DFT results

| Crystal | Space group | Case | Functional | Remark | Energy of formation [eV] |
|---|---|---|---|---|---|
| ZrTaC2 | No. 166 | neutral interstitial N atom, relative to the pure elements, supercell of 28 atoms | DFT-PBE | - | 3.44 |
| In2CS | No. 156 | neutral S antisite on the In site (4-fold site), relative to the pure elements, supercell of 36 atoms | DFT-r2SCAN | doubtful: it includes the strain energy of another functional's geometry | 1.11 |
| B20 CoGe | No. 198 | neutral Ge antisite on the Co site, 32-atom host supercell, Co-rich regime | DFT-PBEsol | doubtful | 4.14 |
| NaLiNb2O6 | R3 | neutral Li-on-Na antisite, 40-atom cell, from the pure elements | DFT-PBE | - | -0.27 |
| W2S3Se | P3m1 | neutral S vacancy (site 3 of 3), 24-atom cell, from the pure elements | vdW-DF2 | doubtful: it includes the strain energy of another functional's geometry | 2.49 |
| Ti2PtNiSi2 | No. 26 | neutral Ti monovacancy (next to 4 Ni, 2 Pt, 5 Si and 4 Ti), relative to the pure elements, supercell of 24 atoms | DFT (LDA) | doubtful: it includes the strain energy of another functional's geometry | 3.85 |
| zincblende MgTe | - | neutral interstitial Cu atom, 32-atom host supercell, Mg-rich regime | WC | doubtful: it includes the strain energy of another functional's geometry | 2.72 |
| In2PAs | No. 156 | neutral P monovacancy (site 2 of 2), relative to the pure elements, supercell of 32 atoms | DFT-PBE | doubtful | 2.27 |
| Mg2ZnO3 | P-3m1 | neutral Zn vacancy, 24-atom cell, from the pure elements | DFT-r2SCAN | - | 6.03 |
| TaWMoS6 | No. 8 | neutral W antisite on the S site (site 5 of 6), relative to the pure elements, supercell of 27 atoms | rev-vdW-DF2 | - | 4.96 |
| GeSb2SeTe3 | - | neutral Ge vacancy in a sheet, 28-atom cell, from the pure elements | WC | doubtful: it includes the strain energy of another functional's geometry | 1.55 |
| YGaAl2N4 | No. 111 | neutral Y monovacancy, relative to the pure elements, supercell of 32 atoms | DFT-PBEsol | - | 8.06 |
| antiperovskite Ca3SnO | - | neutral Sn monovacancy, relative to the pure elements, supercell of 35 atoms | MACE-MPA-0 (machine-learned potential) | - | 3.92 |
| GaAlPSb | No. 160 | neutral Ga antisite on the P site, relative to the pure elements, supercell of 28 atoms | PET-OMAD-S (machine-learned potential) | - | 1.67 |
| HfZrSi2O8 | I-4m2 | neutral O interstitial, 36-atom cell, from the pure elements | DFT-PBE | - | 2.54 |
| W3MoS8 | No. 44 | neutral W monovacancy (site 1 of 2), relative to the pure elements, supercell of 24 atoms | PBE+D3(BJ) | - | 6.68 |